We ran vdW-DF-cx on BaY2O4 (space group Fd-3m) (+2.25% biaxial strain in the (110) plane, other dimensions held) and found that its theoretical energy band gap is 3.25 eV.

We ran r2SCAN+rVV10 on zinc thiogallate (space group #12) (fixed NiGa2S4 cell) and found that its theoretical energy band gap is 1.68 eV.

When K3Pr2YS6 (space group #12) is calculated with DFT (PBEsol), the theoretical energy band gap is 0.00 eV.

We ran HSE06 hybrid DFT on Tl4InBr3I2 (space group #12) and found that its theoretical energy band gap is 2.48 eV.

We ran HSE06 hybrid DFT on TiTa2Mo (space group #216) (fixed TiV2Mo cell) and found that its theoretical energy band gap is 0.00 eV.

When YIn2GaN4 (space group #111) is calculated with optB86b-vdW, the theoretical energy band gap is 0.62 eV.

In experiments on PtSi (B31, Pnma), the band gap is 0 eV (a metal, no gap). We ran MS1 on platinum silicide (space group #129) and found that its theoretical energy band gap is 0.00 eV.

When Mg2Ge3 (space group #58) is calculated with HSE06 hybrid DFT, the theoretical energy band gap is 0.00 eV.